crystal  functional  remark  ΔEr (each adsorbed species calculated separately) [eV]
reaction WO2(C2H5)Cl* + H* → WO2Cl* + C2H6* on the W(110) surface  rev-vdW-DF2  this method puts whole depositions too far uphill  0.29